Crystal  Space group  System  Method  Result
CoCrP2  Pmc21  (110) surface, 8.2 Å film  DFT-r2SCAN  average nearest-neighbor distance 2.236 angstrom; height difference between the highest and lowest nuclei in the film 7.412 angstrom; shortest interatomic distance 2.148 angstrom
Ba3SiO(001) surface  Pnma  14.8 Å thick  DFT-HSE06  average nearest-neighbor distance 2.775 angstrom; height difference between the highest and lowest nuclei in the film 14.03 angstrom; shortest interatomic distance 2.496 angstrom
Ag2CdSiTe4(100) surface  I-42m  6.3 Å thick  DFT-HSE06  average nearest-neighbor distance 2.607 angstrom; height difference between the highest and lowest nuclei in the film 5.669 angstrom; shortest interatomic distance 2.526 angstrom
β-TcCl3  -  ultrathin sheet, 1L  r2SCAN+D3(BJ)  average nearest-neighbor distance 2.364 angstrom; thickness t measured between outermost atomic centres 3.336 angstrom; cell length a 6.068 angstrom; cell length b 9.468 angstrom
Pd4Au3Al(100) surface  I4/mmm  6.1 Å thick  DFT-r2SCAN  average nearest-neighbor distance 2.658 angstrom; height difference between the highest and lowest nuclei in the film 4.494 angstrom; shortest interatomic distance 2.576 angstrom
Sc2O2ClBr  Pmm2  ultrathin sheet, 2 monolayers  HSE06+D3  average nearest-neighbor distance 2.245 angstrom; thickness t measured between outermost atomic centres 14.35 angstrom; mean interlayer distance 8.691 angstrom
Rh2Al3(10-10) surface  P-3m1  10.8 Å thick  DFT-r2SCAN  average nearest-neighbor distance 2.466 angstrom; height difference between the highest and lowest nuclei in the film 9.502 angstrom; shortest interatomic distance 2.430 angstrom
V4Rh(001) surface  C2/m  7.9 Å thick  DFT-r2SCAN  average nearest-neighbor distance 2.450 angstrom; height difference between the highest and lowest nuclei in the film 6.902 angstrom; shortest interatomic distance 2.374 angstrom
CuGeP2  I-42d  (110) surface, 7.5 Å film  DFT-r2SCAN  average nearest-neighbor distance 2.236 angstrom; height difference between the highest and lowest nuclei in the film 6.032 angstrom; shortest interatomic distance 2.185 angstrom
Ta2Nb7  C2/m  (010) surface, 7.0 Å film  DFT-r2SCAN  average nearest-neighbor distance 2.796 angstrom; height difference between the highest and lowest nuclei in the film 4.612 angstrom; shortest interatomic distance 2.783 angstrom
MgSc2Se(11-20) surface  R-3m  3.6 Å thick  DFT-r2SCAN  average nearest-neighbor distance 2.764 angstrom; height difference between the highest and lowest nuclei in the film 3.030 angstrom; shortest interatomic distance 2.645 angstrom
Tl4InI5  -  (010) film, about 10 Å thick, with Na for the outermost In  DFT-PBEsol  average nearest-neighbor distance 3.334 angstrom; thickness t measured between outermost atomic centres 6.815 angstrom; shortest interatomic distance between a substituted site and the remainder of the film 3.166 angstrom
InSb5Te9  Cm  sheet, 1 layer  HSE06+D3  average nearest-neighbor distance 2.968 angstrom; thickness t measured between outermost atomic centres 7.338 angstrom; cell length a 4.237 angstrom; cell length b 22.04 angstrom
Hf3RuZn2(110) surface  P4/mmm  4.6 Å thick  DFT-r2SCAN  average nearest-neighbor distance 2.709 angstrom; height difference between the highest and lowest nuclei in the film 2.375 angstrom; shortest interatomic distance 2.623 angstrom
SrPtZn(11-20) surface  P6_3/mmc  4.3 Å thick  DFT-r2SCAN  average nearest-neighbor distance 2.652 angstrom; height difference between the highest and lowest nuclei in the film 3.155 angstrom; shortest interatomic distance 2.457 angstrom
CsSnBi(10-10) surface  P6_3mc  4.0 Å thick  DFT-r2SCAN  average nearest-neighbor distance 3.205 angstrom; height difference between the highest and lowest nuclei in the film 4.601 angstrom; shortest interatomic distance 2.914 angstrom
A15 W(110) surface  -  11.6 Å thick  DFT-r2SCAN  average nearest-neighbor distance 2.567 angstrom; height difference between the highest and lowest nuclei in the film 10.28 angstrom; shortest interatomic distance 2.511 angstrom
MgAuSb(110) surface  F-43m  13.7 Å thick  DFT-r2SCAN  average nearest-neighbor distance 2.747 angstrom; height difference between the highest and lowest nuclei in the film 11.79 angstrom; shortest interatomic distance 2.616 angstrom
PdCu3  -  (100) slab, about 7 Å thick, with zinc in place of the outermost copper  DFT-PBEsol  average nearest-neighbor distance 2.541 angstrom; thickness t measured between outermost atomic centres 5.691 angstrom; shortest interatomic distance between a substituted site and the remainder of the film 2.525 angstrom
NiCuAl3  -  (11-20) slab, about 8 Å thick, with cobalt in place of the outermost aluminum  DFT-PBEsol  average nearest-neighbor distance 2.324 angstrom; thickness t measured between outermost atomic centres 6.249 angstrom; shortest interatomic distance between a substituted site and the remainder of the film 2.271 angstrom
Cu2SiSe3(010) surface  Cc  5.8 Å thick  DFT-r2SCAN  average nearest-neighbor distance 2.307 angstrom; height difference between the highest and lowest nuclei in the film 4.602 angstrom; shortest interatomic distance 2.243 angstrom
Sr4Cu2Al3(010) surface  C2/m  8.0 Å thick  DFT-PBEsol  average nearest-neighbor distance 2.747 angstrom; height difference between the highest and lowest nuclei in the film 8.082 angstrom; shortest interatomic distance 2.383 angstrom
CoCu3(010) surface  C2/m  6.1 Å thick  DFT-r2SCAN  average nearest-neighbor distance 2.424 angstrom; height difference between the highest and lowest nuclei in the film 4.887 angstrom; shortest interatomic distance 2.311 angstrom
VCl3  P-31m  ultrathin sheet, 2 monolayers  HSE06+D3  average nearest-neighbor distance 2.381 angstrom; thickness t measured between outermost atomic centres 8.718 angstrom; mean interlayer distance 6.034 angstrom